| Crystal | System | Method | Remark | Total cross section for ionization by electron impact at 70 eV [Å²] | Total cross section for ionization by electron impact at 100 eV [Å²] | Total cross section for ionization by electron impact at 200 eV [Å²] | Total cross section for ionization by electron impact at 500 eV [Å²] | Total cross section for ionization by electron impact at 1000 eV [Å²] |
|---|---|---|---|---|---|---|---|---|
| gaseous As2H4 | name: diarsane | binary-encounter-Bethe (BEB) theory on G0W0 levels//ωB97X-D3(BJ) | not checked against measurements | 10.2 | 9.29 | 6.70 | 3.65 | 2.14 |
| gaseous Pt(NH2)(acac) | name: (acetylacetonato)(amido)platinum | binary-encounter-Bethe (BEB) theory on G0W0 levels//ωB97X-D3(BJ) | not checked against measurements | 26.8 | 26.3 | 21.3 | 12.7 | 7.75 |